Crystal & Space group & Functional & Calculated band gap [eV] \\
\hline
MnPtCo3Ni3 & Amm2 & PBEsol & 0.00 \\